Mo((CH3)3CN)(N(CH3)2) adsorbed on Mo/N-terminated β-Mo2N(001) by rev-vdW-DF2 (remark: the program warned about an electronic state) -> shortest Mo_ads–Mo_surf distance 2.64 angstrom, d(N_ads–Mo_surf), shortest 2.06 angstrom, C-C bond length of the adsorbed species 1.54 angstrom, length of the longest Mo-N bond within the adsorbed species 2.13 angstrom, length of the longest C-N bond within the adsorbed species 1.48 angstrom
MoOI/Mo(111) adsorption system by rev-vdW-DF2 -> shortest Mo_ads–Mo_surf distance 2.51 angstrom, d(I_ads–Mo_surf), shortest 2.86 angstrom, d(O_ads–Mo_surf), shortest 1.94 angstrom, internal Mo-I bond length of the adsorbate 2.91 angstrom, internal Mo-O bond length of the adsorbate 1.92 angstrom
MoO/Mo₃Si(110) (Si-terminated) by rev-vdW-DF2 -> shortest Mo_ads–Mo_surf distance 2.42 angstrom, d(Mo_ads–Si_surf), shortest 2.54 angstrom, d(O_ads–Si_surf), shortest 1.72 angstrom, internal Mo-O bond length of the adsorbate 1.92 angstrom